First-principles data

tetragonal HfIrAl₅ [P4/mmm] / r²SCAN+rVV10 / DOS within ~0.4 eV of EF: 0.311 states/eV per atom
monoclinic W₃GaAl₃Ge₂ [C2] / HSE06 / DOS within ~0.4 eV of EF: 0.250 states/eV per atom
trigonal Mo₂CuAl₉ [P312], neutral carbon in an interstitial position, supercell size: 36 atoms / EV93 / DOS within ~0.4 eV of EF: 0.355 states/eV per atom
orthorhombic Ca₂CoC₂N₂ [Ibam], aluminum-for-cobalt substitution, site fraction 1/4 / PBEsol / DOS within ~0.4 eV of EF: 0.270 states/eV per atom
orthorhombic YHfNi₂Al₄ [Amm2], neutral aluminum antisite on the hafnium site, supercell size: 32 atoms / LDA / DOS within ~0.4 eV of EF: 0.383 states/eV per atom
hexagonal YNiZn₄ [P6̄m2], gallium-for-zinc substitution (8-fold site), 8.33% Ga doping / r²SCAN+rVV10 / DOS within ~0.4 eV of EF: 0.467 states/eV per atom
monoclinic Ni₂GaP [P2₁/c] / BEEF-vdW / DOS within ~0.4 eV of EF: 0.333 states/eV per atom
Ti4SnN2O [P-6m2], neutral Ti vacancy (6-fold site), 32-atom cell / r²SCAN+SOC / DOS within ~0.4 eV of EF: 0.518 states/eV per atom
cubic AuIn₂ [Fm3̄m], beryllium-for-indium substitution, site fraction 1/16 / HSE06 (remark: doubtful) / DOS within ~0.4 eV of EF: 0.258 states/eV per atom
Sc3AgIn2 [P4/mmm] / PBEsol / DOS within ~0.4 eV of EF: 0.846 states/eV per atom
W3Mo [Fm-3m], Re substituting for W (next to 8 W), 1 in 24 / BEEF-vdW (remark: doubtful) / DOS within ~0.4 eV of EF: 0.585 states/eV per atom
monoclinic Mg₅Rh₆P [C2/m] / optB86b-vdW / DOS within ~0.4 eV of EF: 0.381 states/eV per atom
tetragonal Ru₄IrNiAl₆ [P4mm], neutral vacancy on the aluminum sublattice (site 1 of 6), supercell size: 48 atoms / PBEsol / DOS within ~0.4 eV of EF: 0.616 states/eV per atom
monoclinic Ti₃W₅ [C2/m], neutral carbon in an interstitial position, supercell size: 24 atoms / r²SCAN+SOC / DOS within ~0.4 eV of EF: 0.794 states/eV per atom
NbWTe4 [P-3m1], neutral Nb vacancy, 48-atom cell / rVV10 (remark: doubtful: the cells may differ in a second way, such as a distortion that only some of them made, so their differences needn't come from the stated change) / DOS within ~0.4 eV of EF: 0.454 states/eV per atom
MgZn2-type ScTc₂ / HSE12 / DOS within ~0.4 eV of EF: 0.610 states/eV per atom